Simulation summary

According to r²SCAN, a neutral vacancy on the Nb sublattice (v_Nb) in N5Nb2Ta2V in P-6m2 (40-atom simulation cell) has a mean outward shift of the defect site's first shell of neighbours of 0.067 Å and a largest shift of a host atom of 0.161 Å.